{"compound": "phenol adsorbed on amorphous Al2O3 with 7.2 OH per nm²", "system": "coverage 0.90 per nm², intact", "method": "RPBE-D3//r²SCAN+rVV10", "remark": "not checked against measurements; one small patch, and a learned potential made the glass; the surface is metastable, as it has a lower form", "adsorption energy E_ads (negative = exothermic) [eV]": -1.14}
{"compound": "cleavage of hydrogen from surface-bound SiHCH3, with SiCH3 and H both staying adsorbed, on CoSi2(111) terminated by silicon", "method": "RPBE//rev-vdW-DF2", "remark": "the barrier may be too low, as DFT didn't follow the whole path", "reaction barrier measured from the adsorbed reactant [eV]": 0.81}
{"compound": "bare a-InGaZnO4", "system": "C atom (in C6H18N3Si; bonded to 3 H and N; C-N 1.45 Å; one of 5 alike) of reacted SiH(NMe2)3 (split into C6H18N3Si (on O and Zn) and H (on Ga)), coverage 0.86 per nm²", "method": "HSE06 ΔSCF on r²SCAN+rVV10 geometries", "remark": "not checked against measurements; one small patch, and a learned potential made the glass; other products may be lower", "shift in carbon 1s binding energy from that of carbon bonded to 3 H and N in tris(dimethylamino)silane vapour [eV]": 0.66}
{"compound": "Al3YN4", "space_group": "Cm", "system": "silicon dopant on a nitrogen site, an ordered alloy, on the 2a site with 4 Al neighbours at a mean 2.02 Å", "method": "DD-RSH-CAM", "remark": "a lower state may be missing; this method missed its lab check", "acceptor ionization energy (0/-) [eV]": 2.48, "(0/-) defect level below the bottom of the conduction band [eV]": 1.79}
{"compound": "1L-NbOBr2 in the NbOI2-type phase", "system": "at +1% biaxial strain, relaxed from a polar start", "method": "DFT (LDA)", "remark": "the same calculation in r2SCAN+rVV10 missed its lab check", "polar displacement of the metals along the metal-oxygen chain axis [Å]": 0.084}
{"compound": "zinc blende aluminum arsenide", "space_group": "F-43m", "system": "oxygen–hydrogen complex (O(As)–H(i)), charge 0, Cs symmetry, local vibrational mode: the 2nd highest of 10 found about its light atoms, a bend or wag of H across its bonds to Al and Al", "method": "RPBE at r²SCAN's lattice", "remark": "further local modes may be missing", "harmonic vibrational frequency (64-site supercell, single k-point) [cm^-1]": 741}
{"compound": "(0001) face of beta-Si3N4 bearing 6.0 NH2 and 6.0 NH species per square nanometre", "system": "Cl atom (in AlCl2; bonded to Al; accepting an H bond from N; one of 2 alike) of the adsorbed product of the step N-H* + AlCl3 → N-AlCl2* + HCl, coverage 0.67 per nm²", "method": "r²SCAN ΔSCF on r²SCAN+rVV10 geometries", "remark": "not checked against measurements; the product may have lower forms", "Cl 2p3/2 core-level shift (CLS) from the line of Cl bound to Al in gas-phase AlCl3 [eV]": -3.75, "Cl 2p3/2 BE shift, initial-state part (reference: Cl bonded to Al in gas-phase AlCl3) [eV]": -2.53, "screening contribution to the Cl 2p3/2 binding energy shift with respect to Cl bound to Al in gaseous AlCl3 [eV]": -1.22}
{"compound": "copper dialuminide", "space_group": "I4/mcm", "system": "cobalt dopant on an aluminum site", "method": "DFT (r2SCAN)", "remark": "it's magnetic in only some functionals", "defect relaxation volume (192-site supercell) [Å³]": -6.1, "separation between the defect atom and its nearest Al neighbour [angstrom]": 2.46, "off-centre displacement of the Co defect atom from its site [angstrom]": 0.18, "Q_Bader(Co), defect atom [e]": -0.49, "m_loc(Co defect), sign relative to the total moment of the cell [μ_B]": 1.55}
{"compound": "single Au adatom on a 1.5% biaxially compressed Au(111) surface", "method": "r²SCAN+rVV10", "remark": "not checked against measurements", "minimum activation energy for surface diffusion by hopping [eV]": 0.104}
{"compound": "Y–Ga co-doped polar o-phase ZrO2 (Pca2_1) with Y on 3.12% and Ga on 3.12% of cation sites, compensated by vacancies on 1.56% of O sites", "system": "stress-free, one quasi-random Zr30YGaO63 cell", "method": "DFT (PBEsol)", "remark": "not checked against measurements", "a [angstrom]": 5.249, "cell length b [angstrom]": 5.057, "c-axis lattice constant [angstrom]": 5.083}
{"compound": "gas-phase reaction TiCp(OMe)3 + HF → TiCpF(OMe)2 + MeOH", "method": "transition-state theory on CCSD(T)//PBE0-D3(BJ)", "remark": "not checked against measurements; the reactants first form a complex; the barrier from the reactants' complex may be much higher", "log10 of the pseudo-first-order rate coefficient (s⁻¹) at 200 °C under 100 Pa of the co-reactant": 2.9, "log10 of the pseudo-first-order rate coefficient (s⁻¹) at 300 °C under 100 Pa of the co-reactant": 2.7, "log10 of the pseudo-first-order rate coefficient (s⁻¹) at 400 °C under 100 Pa of the co-reactant": 2.6}
{"compound": "hydroxylated (101) face of α-cristobalite (SiO2) bearing 4.9 Q³ silanols per nm²", "system": "etch step (*O)3Si(OCH3) + HCl(g) → (*O)2SiCl(OCH3) + *OH (HCl breaking the Si-O back bond), 1.63 nm² cell", "method": "r²SCAN+rVV10", "out-of-plane dipole change per cell with the reaction products still adsorbed (relative to the surface before reaction, positive outwards) [e Å]": -0.07}
{"compound": "H3SiO4⁻ anion in water", "system": "singlet, protonated at O ×3; ligand, in any protonation state: silicate", "method": "ωB97M-V/SMD//B3LYP-D4 with no outer waters", "E(HOMO) [eV]": -9.673, "E_LUMO (possibly a diffuse state) [eV]": 0.750, "ΔG_solv (implicit solvent) [kJ/mol]": -328.1, "dipole moment about the center of mass [D]": 2.56}
{"compound": "Cu (fcc) sigma-3 (111)[1-10] symmetric tilt grain boundary containing Mg", "system": "most stable site, one solute atom per 0.66 nm²", "method": "DFT (r2SCAN)", "minimum Mg-Cu distance from the solute [angstrom]": 2.57, "Bader charge of the Mg solute [e]": 1.59, "Voronoi atomic volume of segregated Mg [Å³]": 12.2}
{"compound": "gas-phase reaction Zr(NMe2)3(OCH2CF3) → Zr(NMe2)3 + OCH2CF3", "method": "a collision-limit estimate on ωB97M-V//PBE0-D3(BJ)", "remark": "not checked against measurements", "maximum possible log10 k∞ at 200 °C, k∞ in s⁻¹": -36.0, "maximum possible log10 k∞ at 300 °C, k∞ in s⁻¹": -26.2, "maximum possible log10 k∞ at 400 °C, k∞ in s⁻¹": -19.3}
{"compound": "clean Mo(110)", "system": "reaction PhCOOH → C7H5O2* + H* (by O-H scission; PhCOOH = benzoic acid), 1.12 nm² cell", "method": "optB88-vdW//r²SCAN+rVV10", "remark": "r2SCAN+rVV10 missed its lab check on barriers", "activation barrier from the adsorbed state [eV]": 0.64, "energy of the transition state with respect to the separated reactants [eV]": -2.89}